Crystal & Symmetry & System & Theory & Remark & Result \\
\hline
bare NiAl(110) & - & Cl atom (in Cl3MoO; bonded to Mo, and to Al of the surface; Cl-Mo 2.52 Å, Cl-surface Al 2.44 Å) of reacted MoOCl4 (split into Cl3MoO (on Al and Ni) and Cl (on Al and Ni)), coverage 1.08 per nm² & RPBE ΔSCF on r2SCAN+rVV10 geometries & not checked against measurements; other products may be lower & chemical shift of the chlorine 2p3/2 binding energy relative to chlorine bonded to molybdenum in MoOCl$_4$ vapour, corrected by adding the work function of the adsorbate-free surface -2.51 eV \\
reduced-density amorphous InGaZnO$_4$ (ρ = 5.53 g cm⁻³) & - & O atom (neighbours Zn at 2.00 Å (which has 4 O), Zn at 2.00 Å (4 O), Zn at 2.06 Å (4 O), Zn at 2.15 Å (4 O), Zn at 2.31 Å (4 O)), quenched, defect-free, sample ID 4, 1 eV broadening applied, energy calibrant: measured ZnO peak & r2SCAN with a full core hole & such values missed their lab check; a learned potential made the glass & E$_{onset}$ (O K-edge, σ = 0.25 Mb) 532.28 eV; center of gravity of the O K-edge absorption from 528 to 548 eV 538.32 eV; energy of the 1st of 3 peaks in the oxygen K-edge X-ray absorption spectrum 534.2 eV; hν at the 2nd of 3 O K-edge absorption maxima 536.4 eV; E$_{peak}$ (O K-edge absorption, peak 3 of 3) 538.7 eV \\
Al$_3$Li & Pm-3m, no. 221 & vacancy-mediated Li self-diffusion jump, jump vector (1, 0, 0) in fractional coordinates, jump length 4 Å & RPBE + a wind-force scattering model & the same calculation in r2SCAN missed its lab check; the calculated sign isn't robust & wind effective charge–resistivity product K for current along the hop direction (negative if the atom is pushed with the electrons) -14 μΩ cm \\
gas-phase dissociation CHF=CF⁺ → CHFC + F⁺ & - & parent molecule: 1,2-difluorovinyl radical & ωB97M-V//ωB97X-D3(BJ) & not checked against measurements; a ground state's spin is unsure & dissociation energy D_0 12.07 eV \\
gas-phase dissociative electron attachment e⁻ + Ga(CH2Ph)Cl2 → Ga(CH2Ph)Cl⁻ + Cl & - & - & ωB97M-V//ωB97X-D3(BJ) & not checked against measurements & thermochemical threshold at 0 K 2.03 eV \\
single Ru adatom at an Bi-decorated B step of Ru(0001) (triangular microfacet, Bi in every third edge site) & - & - & GGA-PBEsol & the adatom is metastable, as it's lower once it enters or rearranges the surface; functionals disagree on its spin; the added element's arrangement is assumed & adatom energy at the step bottom relative to the terrace -0.657 eV \\
corundum (Al$_2$O$_3$) & - & $\mathrm{Cu_{Al}}$ defect, orientationally averaged, 1×10²⁰ cm⁻³ defects in the -2 charge state, Cu displaced from the lattice site on relaxation, without phonon–carrier scattering & r2SCAN + T-matrix and Boltzmann transport & this method missed its lab check on dopants that give free carriers; the defect's scattering is probably a little low; may not be converged in the phonon mesh & κ$_L$ (300 K, defect IFC perturbation only) 30.8 W m-1 K-1 \\
gaseous Cu(NH2)⁺ & - & doublet, cation of: amidocopper & ωB97X-D3(BJ) & - & zero point energy (ZPE) 0.640 eV \\
gas-phase dissociative ionization e⁻ + SnCl2(thf) → SnCl2⁺ + THF + 2 e⁻ & - & thf: tetrahydrofuran & ωB97M-V//ωB97X-D3(BJ) & not checked against measurements & thermochemical threshold at 0 K 10.84 eV \\
Zr-site vacancy in a-Zr$_{61}$Ni$_{39}$ & - & average over sites & RPBE on r2SCAN geometries & not checked against measurements; a learned potential made the glass; only 2 sites gave a value; sites were chosen for an easy hop of the host's atom & barrier for a nearby zirconium atom to jump into the vacant site 0.41 eV \\
amorphous TiO2 with 4.1 OH per nm² & - & reaction O-H* + MoO2Cl2 → O-MoO2Cl* + HCl at a full inhibitor layer of butylphosphonic acid (bound by BuPO3H2 + OH* → PC4H10O3* + H2O; 3.4 per nm²), 1.46 nm² cell & HSE06-D3(BJ)//r2SCAN+rVV10 & not checked against measurements; a higher saddle may lie on the way; an unconfirmed saddle; one patch of a glass that a learned potential made & TS energy relative to separated reactants 2.10 eV; E$_{TS}$ − E$_{IS}$, with the adsorbed state as initial state (IS) 2.85 eV; ΔE$_{TS}$ = E$_{TS}$(with inhibitor) − E$_{TS}$(without inhibitor), best site on each surface 3.16 eV \\
dissociative electron capture by gaseous SiFBrI to give SiFBr⁻ and atomic iodine & - & - & PBE0-D3(BJ)//ωB97X-D3(BJ) & not checked against measurements & thermochemical threshold at 0 K 0.49 eV \\
the gas-phase dissociative electron attachment e⁻ + Se(SiH3)2 → Se(SiH3)⁻ + SiH3 & - & - & ωB97M-V//ωB97X-D3(BJ) & not checked against measurements & thermochemical threshold at 0 K 0.66 eV \\
amorphous SiO2 with 4.1 OH per nm² & - & reaction [C2H3O2]* + Ru(EtCp)2 → EtCp* + [C2H3O2]Ru(EtCp) (Ru(EtCp)2 = bis(ethylcyclopentadienyl)ruthenium) at a full inhibitor layer of acetic acid (bound by AcOH + OH* → C2H3O2* + H2O; 3.4 per nm²), 1.45 nm² cell & optB88-vdW//r2SCAN+rVV10 & not checked against measurements; one patch of a glass that a learned potential made; the slab has a lower form & reaction energy from the separated reactants to the adsorbed products 1.38 eV; reaction energy between isolated reactants and isolated products 2.66 eV \\
additional Cu atom in organosilicate glass (SiCOH) with a 25% fraction of CH$_2$ bridging groups & - & q = +1, mean over supercells & PBEsol on r2SCAN geometries & not checked against measurements; the glass is a bond-switching model & overall barrier to travel 10 Å from the most stable position 0.73 eV \\
reaction Al(MeCp)(CH3)* → Al(CH3)* + (MeCp)* on Al/Sc-terminated Al3Sc(111) & - & - & harmonic transition-state theory on RPBE//rev-vdW-DF2 & the saddle has no imaginary mode on a rigid slab & log10(k$_f$/s⁻¹) at 200 °C 13.0; log10(k$_f$/s⁻¹) at 300 °C 13.1; log10(k$_f$/s⁻¹) at 400 °C 13.1; lg(k$_{rev}$/s⁻¹) at 300 °C, site-normalised, unit coverages 4.9 \\
bare W(110) & - & reaction Mo(C6H6)2 → C12H11Mo* + H* (by C-H scission) at a full inhibitor layer of acetic acid (bound by AcOH → C2H3O2* + ½ H2; 7.4 per nm²), less one molecule per cell,, 1.48 nm² cell, gas at 10 Pa & transition-state theory on optB88-vdW//r2SCAN+rVV10 & not checked against measurements; a higher saddle may lie on the way; a lower path may exist; a product has no bond to the surface, and might desorb; a spectator ligand has slipped on or left its metal; a structure isn't fully relaxed; with estimated vibrations & log10(r$_{net}$ / s⁻¹) per site at 150 °C, competing reactions neglected -44.7; log10(r$_{net}$ / s⁻¹) per site at 250 °C, competing reactions neglected -36.3; log10(r$_{net}$ / s⁻¹) per site at 350 °C, competing reactions neglected -30.5 \\
gas-phase dissociative ionization e⁻ + Hf(OMe) → Hf⁺ + OCH3 + 2 e⁻ & - & - & ωB97M-V//ωB97X-D3(BJ) & not checked against measurements; spin-contaminated; an atom's spin-orbit lowering may be too small & thermochemical threshold at 0 K 11.60 eV \\
nitrided SiO2 on the polar faces of 4H-SiC & - & C atom (bonded to 4 Si at 1.74 to 1.85 Å; 2.2 Å from the defect's centre; 1.8 Å into the 4H-SiC from the interface at the Si face (0001) of 4H-SiC) at a C dangling bond (backed by three Si, a C adatom over a second-layer C) (charge 0; spin moment 1 μB; 0.4 Å into the amorphous SiO2 from the interface at the Si face (0001) of 4H-SiC) in a stack & HSE06 ΔSCF & atoms' shifts narrowly missed their lab check; one small model of the interface; the mean of any spin-split line & ΔE$_B$(C 1s) relative to the same atom in the defect-free system 0.25 eV \\
formation of WO$_2$Cl and CH$_3$Cl from WO$_2$Cl$_2$ and CH$_3$ via gas-phase abstraction & - & - & transition-state theory with Eckart tunneling on ωB97M-V//ωB97X-D3(BJ) & not checked against measurements; strong spin-orbit coupling is left out & log10 of the bimolecular rate constant in cm³/(molecule·s) at 100 °C (high-pressure limit) -22.2; log10 of the bimolecular rate constant in cm³/(molecule·s) at 200 °C (high-pressure limit) -20.2; log10 of the bimolecular rate constant in cm³/(molecule·s) at 300 °C (high-pressure limit) -18.8; log10 of the bimolecular rate constant in cm³/(molecule·s) at 400 °C (high-pressure limit) -17.9 \\
dissociative electron attachment to gas-phase AlH$_2$(NH$_2$) forming NH$_2$⁻ and AlH$_2$ & - & - & CCSD(T)//ωB97X-D3(BJ) & not checked against measurements & thermochemical threshold at 0 K 3.95 eV \\
GaAs(110) surface without adsorbates & - & reaction Zn(CH3)2(g) → ZnCH3* + CH3* (dissociative adsorption; ZnCH3 goes to the As atom and CH3 to the Ga atom) at two bonded surface atoms (bare Ga and bare As), periodic surface cell, 1.35 nm² & transition-state theory on ωB97M-V//r2SCAN+rVV10 & r2SCAN+rVV10 missed its lab check on barriers; a barrierless path may exist; a lower path may exist & log10 of the gas-surface reaction rate in s⁻¹ per free site at a reactant gas pressure of 1 Torr and 400 °C 4.6; log10 of the gas-surface reaction rate in s⁻¹ per free site at a reactant gas pressure of 1 Torr and 550 °C 4.1; log10 of the gas-surface reaction rate in s⁻¹ per free site at a reactant gas pressure of 1 Torr and 700 °C 3.8 \\
amorphous InGaO_x (In/Ga = 1/5) & - & Ga atom (neighbours O at 1.84, 1.87, 1.90 and 1.98 Å; nearest metal In at 2.96 Å; 4.84 Å from the defect) at an O vacancy holding one H (charge 0; as H on metal; the missing O was bonded to 3 Ga; nearest metals Ga at 1.6 Å, Ga at 1.9 Å, Ga at 2.3 Å, Ga at 3.4 Å and Ga at 3.6 Å) & LAK on r2SCAN geometries & not checked against measurements; a learned potential made the glass; the isotropic part lacks core polarization; this form is never the stable one in HSE06 & isotropic ⁶⁹Ga hyperfine interaction A$_{iso}$ 62.0 MHz; ⁶⁹Ga hyperfine tensor eigenvalue closest to zero 54.0 MHz; ⁶⁹Ga hyperfine tensor eigenvalue of second-largest magnitude 55.0 MHz; largest-magnitude principal component of the gallium-69 hyperfine interaction 75.0 MHz \\
α-GeTe & - & $\mathrm{Ar_{i}}$ defect & r2SCAN+rVV10 with HSE06 band edges & the carriers may be the host's own; a charge may not be stable; a lower state may be missing; the guest may have taken a host atom's site; spin-orbit coupling matters here, and is left out; this method missed its lab check & (0/2-) level relative to the valence band maximum 0.45 eV; (0/2-) level's depth below the conduction band minimum 0.27 eV \\
the Mo2N (fcc metal with ordered N in half of its octahedral holes)(001) / hcp Ru(0001) junction & - & listed from the bottom up, matched at 6:17 surface cells, strained by up to 1.8%, each crystal's close-packed rows turned from the last one's by 4° & PBEsol + Landauer transport & the same calculation in r2SCAN missed its lab check on sharp joins of pure metals; an idealized interface & RA 1.95 fΩ m²; mean electron reflection probability 1 − ⟨T⟩, incident from the bottom Mo$_2$N lead 51.3 %; mean reflection coefficient for electrons arriving from the top Ru layer 80.0 %; area-normalized Landauer conductance 0.3360 ×10¹⁵ S/m² \\
gas-phase dissociative electron attachment e⁻ + SiMe3(OPh) → SiMe2(OPh)⁻ + CH3 & - & - & PBE0-D3(BJ)//ωB97X-D3(BJ) & not checked against measurements & thermochemical threshold at 0 K 2.59 eV \\
clean (111) surface of copper & - & O atom (in ClMoO2; bonded to Mo, and to Cu of the surface; one of 2 alike) of the adsorbed product of the step MoO2Cl2 → MoO2Cl* + Cl*, 1.14 nm⁻² coverage & RPBE ΔSCF on r2SCAN+rVV10 geometries & its lab check passed, but had no case like this; the product may have lower forms & O 1s core-level binding energy (CLBE, Fermi-level reference, aligned to one measured peak) 530.08 eV \\
β-Ga2O3 & C2/m & interstitial C, charge +3, spin 1/2, about Cs symmetry, nucleus: C with 3 O at 1.35 to 1.37 Å, part of the defect and with the most spin & HSE & this charge is never the stable one & ¹³C Fermi contact term a 335 MHz; dipolar part of the ¹³C hyperfine interaction, (A∥ − A$_{iso}$)/2 64.5 MHz; Voronoi atomic spin population ρ 0.578 electrons; PAW-sphere s spin population of the atom 0.054 electrons; atomic p spin population ρ$_p$ (PAW sphere) 0.316 electrons \\
Pt(111) with 3.7 Cl per nm² on its terrace & - & etch step *PtCl2 + *Cl → PtCl3(g) (the Pt is an adatom, and takes Cl from the terrace), 1.07 nm² cell & RPBE//r2SCAN+rVV10 & not checked against measurements; its electronic state is in doubt & reaction energy with the products still adsorbed -0.45 eV; E(adsorbed product, lowest form found) − E(reactant state) -0.53 eV \\
monoclinic HfO$_2$ & - & $\mathrm{Gd_{Hf}}$ defect & r²SCAN & - & Bader charge on Gd for defect charge state q = +1 2.19 e; Bader charge on Gd for defect charge state q = -1 2.19 e \\
SiH3OCH(CH2N(CH3)2)(CH3) adsorbed on Ni/Si-terminated NiSi(010) (axes b < a < c) & - & - & rev-vdW-DF2 & - & ΔZPVE on adsorption -0.03 eV; Bader charge on the adsorbate (net) -0.29 e; ΔΦ upon adsorption (1 adsorbate per 1.16 nm²) -1.74 eV; highest adsorbate normal-mode frequency (harmonic approximation) 3026 1/cm \\
amorphous InGaZnO_x (In/Ga/Zn molar ratio 4/2/3) & - & In atom (bonded to 5 O; 3.13 Å from the defect) at an O vacancy holding one H (charge -1; as H on metal; the missing O was bonded to 2 In and 1 Ga; nearest metals In at 1.9 Å, In at 2.1 Å, Ga at 2.9 Å, In at 3.1 Å and Ga at 3.2 Å) & r²SCAN & not checked against measurements; a learned potential made the glass; it may ionize in a larger cell; metals trap two of the electrons, and in HSE06 such forms are almost never as stable as charge +1; includes a lasting rearrangement of the glass; without the cell's charged background, about 0.2 eV higher per unit of positive charge; with the core hole its sign may differ & In 1s XPS binding energy shift (initial-state approximation) referenced to the mean of all In sites in the defect-free film 0.13 eV; change in the atom's initial-state In 1s binding energy on introducing the defect -0.04 eV \\